Crystal; System; Functional; Remark; Nearest Ti-Ti distance spanning the vacancy [Å]
N vacancy in a stack of monoclinic HfO2(010) between TiN(001) electrodes with 7.5 more O per nm²; electrode termination layer at interface 1, number of Ti neighbours = 5, sheet density 9.4×10¹³/cm²; r²SCAN; "one site in one model; the defect moves or rebonds away from this site"; 3.03